First-principles data

Compound	Symmetry	Case	Functional	Surface energy [J/m²]
zinc blende indium antimonide	F-43m	(1 1 0)-oriented surface	DFT-r2SCAN	0.5
trigonal Mg2ZnP2	P3m1	(10-11)-oriented surface	r2SCAN+rVV10	0.7
rhombohedral La2InTe	R-3m	(10-11)-oriented surface	DFT-r2SCAN	0.8
cubic Ti3Al2O	P4132	(5 2 0)-oriented surface	DFT-r2SCAN	2.1